Calculated properties

[r2SCAN] alpha-quartz silicon dioxide (P3_221), B at an interstitial site, charge +1, C1 symmetry, local vibrational mode: the 3rd highest of 3, mainly a stretch of O-B, in a phonon gap (remark: its lab check passed, but had no case like this; the structure may be metastable in r2SCAN; may lie within the host's longitudinal optical band): harmonic wavenumber ν̃ = 910 cm⁻¹, harmonic LVM frequency for ¹⁰B instead of ¹¹B at the defect B site = 930 cm⁻¹
[r2SCAN+rVV10] bare (0001) surface of β-Si3N4, band of the rock of CH3 bonded to C (mixed with the rock of CH3 bonded to N; rock of CH2 bonded to C and N; the 2nd highest in wavenumber of 4 such; 3 modes per cell) at the reacting site after the step Hf(NEtMe)4 → Hf(NEtMe)3* + NEtMe*, cell area 1.5 nm² (remark: such values missed their lab check in r2SCAN+rVV10; the product may have lower forms): intensity-weighted centroid of the harmonic frequencies = 1111 cm⁻¹, vibrational wavenumber in the harmonic approximation with hydrogen exchanged for deuterium = 876 cm⁻¹
[rev-vdW-DF2] Si(100)-(2×1) surface made up of H–Si–Si–OH dimers with all OH groups on one side of the row, band of the symmetric Si-O stretch of O bonded to two Si (mixed with the symmetric Si-C stretch of CH3 bonded to Si; motion of the slab's own bonds; one mode per cell) at the reacting site after the step O-H* + SiMe3(NMe2) → O-SiMe3* + HNMe2, cell area 1.2 nm² (remark: the product may have lower forms): band position (harmonic approximation) = 535 cm⁻¹
[r2SCAN+rVV10] hydroxylated monoclinic HfO2(-111) with terminal and bridging OH densities of 2.3 and 2.3 nm⁻² respectively, band of the rock of CH3 bonded to Si (the higher in wavenumber of 2 such; 3 modes per cell) at the reacting site after the step O-H* + SiMe2(NMe2)2 → O-SiMe2(NMe2)* + HNMe2, cell area 1.3 nm² (remark: such values missed their lab check in r2SCAN+rVV10; the product may have lower forms): intensity-weighted centroid of the harmonic frequencies = 817 cm⁻¹, vibrational wavenumber in the harmonic approximation with hydrogen exchanged for deuterium = 699 cm⁻¹
[PBEsol at r2SCAN's lattice] gallium(III) nitride, interstitial N, charge 0, Cs symmetry, local vibrational mode: the 2nd highest of 4, mostly of atoms other than the defect's N: harmonic wavenumber ν̃ = 774 cm⁻¹
[rev-vdW-DF2] amorphous Al2O3 with a surface OH density of 7.2 nm⁻², band of the bend of OH bonded to three Al (the higher in wavenumber of 2 such; one mode per cell), cell area 1.1 nm² (remark: such values missed their lab check in r2SCAN+rVV10; one small patch, and a learned potential made the glass): band position (harmonic approximation) = 1366 cm⁻¹